crystal; symmetry; case; method; remark; result
In3Ga2P2As3; R3m; (0001) biaxial strain, ε = +0.5%; r²SCAN; -; lattice strain perpendicular to the (0001) planes -0.256 %
Zr2Ti3N5; C2/m; -; rVV10; doubtful: it includes the strain energy of another functional's geometry; E_form -1.74 eV/atom
Pb4SSe2Te; Pmmm; -; LDA; -; "Voigt–Reuss–Hill shear modulus 32.68 GPa; modulus of elasticity (Hill average) 82.52 GPa; polycrystalline Poisson's ratio ν (Hill average) 0.263; polycrystalline longitudinal elastic wave velocity vl 3.431 km/s; isotropic aggregate VS 1.947 km/s; Debye temperature derived from elastic moduli 213.3 K"
Hf2AuAl3; R-3m; (11-20) biaxial strain, ε = +2.4%; vdW-DF-cx; -; mean atomic volume 17.9 Å³/atom